DFT results

Hf₂MnNi₃ (R-3m) (noncoplanar tetrahedral spin state) was studied in LDA, where its D(E) averaged from about 0.4 eV below to about 0.4 eV above EF equals 1.101 states/eV per atom and its maximum local spin moment equals 1.467 Bohr magnetons.
Within r2SCAN, Ni₂Si₃Ge (Pn-3m) is found to have a D(E) averaged from about 0.4 eV below to about 0.4 eV above EF of 0.253 states/eV per atom.
Within SOGGA11, Sr₂Fe₃O₅ (Cmmm) (FM state) is found to have a D(E) averaged from about 0.4 eV below to about 0.4 eV above EF of 0.658 states/eV per atom, a spin polarisation near the Fermi level of -63.99 % and a maximum local spin moment of 2.979 Bohr magnetons.
Cu₂SnTe₃ (Cmc2₁) (-1% (001) biaxial strain) was studied in PBEsol, where its D(E) averaged from about 0.4 eV below to about 0.4 eV above EF equals 0.329 states/eV per atom, its strain energy per atom equals 1.711 meV per atom and its mean in-plane normal stress in the tension-positive convention equals -0.937 GPa.
Within optB88-vdW, NbPt₄Se₈Te₂ (P3m1) (+1.6% (0001) biaxial strain) is found to have a D(E) averaged from about 0.4 eV below to about 0.4 eV above EF of 0.355 states/eV per atom.
Ag₂CuInS₄ (C2) was studied in r2SCAN, where its D(E) averaged from about 0.4 eV below to about 0.4 eV above EF equals 0.635 states/eV per atom.
Within PBEsol, Fe₆AlGaSi₄ (P6/mmm) is found to have a D(E) averaged from about 0.4 eV below to about 0.4 eV above EF of 0.628 states/eV per atom, a spin polarisation near the Fermi level of -54.78 %, a G_Hill of 105.6 GPa, an E_Hill of 265.4 GPa, a C11 of 342.6 GPa and a C12 of 125.6 GPa.
Within r2SCAN, SnPt₃Te₈ (P2/m) (-4.5% (010) biaxial strain, out-of-plane dimension fixed) is found to have a D(E) averaged from about 0.4 eV below to about 0.4 eV above EF of 0.329 states/eV per atom, a strain energy per atom of 39.82 meV per atom and a mean in-plane normal stress in the tension-positive convention of -5.770 GPa.
Within r²SCAN+rVV10, Rh₆CoNiAl₈ (I4/mmm) (+1.5% (001) biaxial strain) is found to have a D(E) averaged from about 0.4 eV below to about 0.4 eV above EF of 0.354 states/eV per atom, a strain energy per atom of 6.719 meV per atom and a mean in-plane normal stress in the tension-positive convention of 5.551 GPa.
Y₄BSeS₂ (Imma) (Imma ordering, 46% unlike pairs) was studied in r2SCAN, where its D(E) averaged from about 0.4 eV below to about 0.4 eV above EF equals 0.277 states/eV per atom and its energy relative to the Cmmm ordering equals 44.19 meV per atom.
Fe3CoNi12 (P4/mmm) was studied in PBEsol, where its D(E) averaged from about 0.4 eV below to about 0.4 eV above EF equals 1.033 states/eV per atom, its spin polarisation near the Fermi level equals -65.52 % and its maximum local spin moment equals 2.824 Bohr magnetons.
YSb₂ (P4/nmm) (fixed USb₂ cell) was studied in r2SCAN, where its D(E) averaged from about 0.4 eV below to about 0.4 eV above EF equals 0.659 states/eV per atom.